First-principles data

| Formula | Space group | Theory | Elastic tensor component C44 [GPa] | Isotropic Poisson ratio (VRH) | vL (polycrystal) [km s⁻¹] | Aggregate shear-wave velocity VS [km s⁻¹] | θD from elastic constants [K] |
|---|---|---|---|---|---|---|---|
| MgHgSeTe | P-4m2 | PET-OMat-S (machine-learned potential) | 19.25 | 0.335 | 3.211 | 1.600 | 168.3 |